First-principles data

a-InGaZnO4 cooled at a rate of 3 × 10¹² K/s, Ga atom (bonded to 4 O; 1.87 Å from the defect) at an O vacancy (charge +2; the missing O was bonded to 2 Ga and 1 Zn; nearest metals Ga at 1.9 Å, Ga at 2.0 Å, Zn at 2.7 Å, Zn at 2.8 Å and Zn at 3.2 Å)
functional: HSE06 on r²SCAN geometries
remark: such values missed their lab check; a learned potential made the glass
quadrupole coupling C_Q of ⁷¹Ga: 25.6 MHz